[Zr(C6H5O3)(OH)3(H2O)] in water, octahedral, singlet, ligand bound by 1 carbonyl O and 1 phenolic O; ligand, in any protonation state: maltolate / B3LYP-D4/C-PCM with 12 explicit outer waters / average bond distance between Zr and the ligand's phenolic O 2.172 Å / average of the Zr–O(C=O) bond lengths 2.276 Å / average Zr–OH bond length 2.022 Å / mean Zr–O(H2O) bond length 2.332 Å / number of H-bonds donated to outer-shell waters 5 / number of H-bonds accepted from outer-shell waters 6